{"formula": "tetragonal La8BiSb5", "sg": "I-4", "xc": "r2SCAN+rVV10", "average Bader charge of La [e]": 1.31, "average Bader charge of Bi [e]": -1.65, "average Bader charge of Sb [e]": -1.77}